Formula & Space group & Case & Method & Remark & net magnetic moment μ [μB per atom] \\
\hline
MgCe & Pm$\bar{3}$m & - & HISS & doubtful & 0.09 \\
MnIr$_3$ (11$\bar{2}$0) & P$\bar{6}$m2 & 6.7 Å thick & LDA & doubtful & 0.42 \\
Ni$_4$ZnO$_5$ (001) & Immm & 21.9 Å thick & vdW-DF & not the ground state & 0.72 \\
full-Heusler TiMn$_2$Al (110) & - & 10.4 Å thick & WC & doubtful & 0.95 \\
Li & - & (0001) surface slab, approximately 15 Å thick, with Mn on the outermost Li sites & AM05 & - & 1.40 \\
RbCrSe$_2$ & P$\bar{3}$m1 & - & mBEEF & - & 0.75 \\
MgSc$_2$Co (110) & P4/mmm & 8.8 Å thick & HISS & - & 0.00 \\
CoPt2Pd & R-3m & (11-20) surface, 6.8 Å film & WC & - & 0.73 \\
BaCuCoF6 & C2 & (100) surface, 8.4 Å film & PBEsol & - & 0.44 \\
PtV$_2$Se$_6$ & C2/m & - & r²SCAN+D3(BJ) & - & 0.25 \\
CoNiMn$_2$ & P4/mmm & - & BLYP & - & 2.22 \\
Ir$_2$Co & - & (110) surface slab, film thickness ~9 Å, {100}-oriented with respect to the parent cubic axes, Rh in place of the outermost Co & PBEsol & - & 0.22 \\
ScTa$_2$VRu$_4$ & P4/mmm & - & PBEsol & - & 0.12 \\
CuAu-I-type NiMn & - & - & LDA & - & 2.08 \\
Pd$_2$NiAu (10$\bar{1}$0) & R$\bar{3}$m & 5.6 Å thick & HISS & - & 0.46 \\
Li2ReBr6 & P-31m & sheet, 2 layers & PBEsol & not the ground state & 0.33 \\
BaMnF$_6$ & R$\bar{3}$m & - & HSE06 & - & 0.38 \\
La$_2$Co$_2$O$_5$ & C2/c & - & HISS & - & 0.44 \\
GdO$_2$ (010) & C2/m & 3.9 Å thick & r²SCAN & - & 2.33 \\
NdTeCl & P4/nmm & - & PBEsol+SOC & - & 1.02 \\
NaHoS$_2$ & R$\bar{3}$m & - & HSEsol & not the ground state & 1.00 \\
CoCu$_3$Al$_4$ (110) & P4/mmm & 4.1 Å thick & PBEsol & - & 0.07 \\
Fe$_2$Pd$_2$Ni$_3$Pt$_3$ & P1 & - & r²SCAN & - & 1.05 \\
Gd$_2$Tl & P6$_3$/mmc & - & MS-B86bl & - & 5.12 \\